Calculated properties

ferroelectric lithium tantalate (R3c), La dopant on a Ta site (La$_\text{Ta}$); DD-RSH-CAM (remark: a further charge may be stable); maximum stable charge state: 4 e; lower limit of the stable charge states: -2 e
Mg + S system (two neutral atoms in free space), lowest electronic state found, relative to the separate atoms; scalar-relativistic CCSD(T) (remark: not checked against measurements); pair potential V(r) at r = 0.9 Å: 72.93 eV; pair potential V(r) at r = 1 Å: 49.57 eV; pair potential V(r) at r = 1.1 Å: 34.42 eV; pair potential V(r) at r = 1.2 Å: 23.83 eV; pair potential V(r) at r = 1.3 Å: 15.99 eV; pair potential V(r) at r = 1.4 Å: 10.11 eV
chlorine-doped SnO$_2$ (P42/mnm) with [Cl_O] = 8.6×10²⁰ cm⁻³ (1.56% of that sublattice), periodic array of neutral dopants, at the undoped r2SCAN lattice, site symmetry mm2; r²SCAN (remark: the same calculation in HSE06 missed its lab check; another form is close in energy, and other methods may prefer it); relative change in optical effective mass due to spin-orbit coupling for the undoped host with rigid bands at the same electron density: 0.0 %
ZrCuGa (P6$_3$/mmc); RPBE (remark: not checked against measurements; the lattice has imaginary phonons at 295 K in one or more functionals); ρ₀λ product along a (constant mean free path approximation): 12.6 ×10⁻¹⁶ Ω m²; (ρ₀λ)_c, constant mean free path: 8.33 ×10⁻¹⁶ Ω m²; direction-averaged ρ₀λ product (constant mean free path approximation): 10.7 ×10⁻¹⁶ Ω m²
AlN(0001), with NH2 on three in four of the top Al atoms and NH3 on the rest, Hf atom (bonded to 4 Cl, and to 3 N of the surface) of intact adsorbed HfCl4, coverage 1.00 per nm²; r2SCAN ΔSCF on r2SCAN+rVV10 geometries (remark: not checked against measurements; the slab has an unscreened polarization field; less sure for a transition metal in a compound); Hf 4f7/2 core-level shift with respect to Hf bound to 4 Cl atoms in gaseous HfCl$_4$: -3.85 eV; ΔBE_initial(Hf 4f7/2) vs. Hf bonded to 4 Cl in HfCl$_4$(g): -2.54 eV; final-state contribution to the Hf 4f7/2 core-level shift relative to Hf bonded to 4 Cl in gas-phase HfCl$_4$: -1.31 eV
O-for-N substitution in the TiN(001)/a-HfO$_2$/TiN(001) stack, 4.2 Å inside the electrode from interface 1, at a site bonded to 6 Ti, 8.6×10¹³ per cm²; r²SCAN (remark: one site in one model; only its sign was checked against measurements); shift in electron barrier height (positive if the EWF increases): 0.00 eV
(111) face of bare silver, ordered monolayer of the thiol C6H6S (R-SH → RS* + ½ H2, R = phenyl), 3.97 molecules per nm², 2 per cell; BEEF-vdW on rev-vdW-DF2 geometries (remark: not checked against measurements); bare-surface work function Φ$_0$: 4.67 eV
LuPt$_2$B (P6$_2$22); r²SCAN; unit-cell edge length a: 5.246 Å; unit cell dimension c: 7.936 Å
Ta2Si (I4/mcm), C on Si's site; GGA-PBEsol (remark: not checked against measurements); relative formation energy of C (most stable site = 0) under extreme Ta-rich conditions, at which a native defect forms at no energy cost: 0.00 eV; relative formation energy of C (most stable site = 0) under extreme Si-rich conditions, at which a native defect forms at no energy cost: 1.10 eV; ΔE$_f$ relative to the most stable C site (midpoint chemical potentials): 0.00 eV
gas-phase reaction cyclo[CH(SiH3)CHCHCHCH] → Cp + SiH3; a collision-limit estimate on r2SCAN-D4//PBE0-D3(BJ) with Lindemann falloff (remark: not checked against measurements); log₁₀ k$_{ub}$ (s⁻¹), upper bound at T = 300 °C and p(N$_2$) = 100 Pa: -5.8
amorphous InGaZnO4, O atom (of a hydroxyl; neighbours Ga at 1.85 Å (which has 4 O), Ga at 2.01 Å (6 O); H at 1.006 Å; 1.01 Å from the defect) at interstitial H (charge -1; as a hydroxyl; nearest metals Ga at 2.2 Å, Ga at 2.5 Å, Ga at 2.7 Å, Zn at 2.8 Å and In at 3.0 Å); HSE06 ΔSCF on r2SCAN geometries (remark: a learned potential made the glass; metals trap two of the electrons, and in HSE06 such forms are almost never as stable as charge +1; includes a lasting rearrangement of the glass; without the cell's charged background, about 0.2 eV higher per unit of positive charge); O 1s core-level shift (CLS) from the mean O binding energy in the pristine film: 0.18 eV
4H-silicon carbide (P6$_3$mc), vanadium dopant on a C site, 4H polytype, quasi-cubic (k) C site, neutral, 3 unpaired electrons, V relaxed off the site, like an interstitial beside a vacancy; HSE (remark: from a small supercell, whose images affect the defect strongly); interatomic distance from V to each of its 2nd to 3rd nearest C among the neighbours of V and of its original site: 2.20 Å; V–C bond-stretching force constant k (2nd–3rd closest C among the neighbours of V and of its original site): 6.2 eV/Å²; distance r(V–Si) to the 4th nearest Si (counting atoms neighbouring V or its site before relaxation): 2.81 Å; k$_{stretch}$(V–Si) for the 4th closest Si to V among those adjacent to it or to its initial site: -0.8 eV/Å²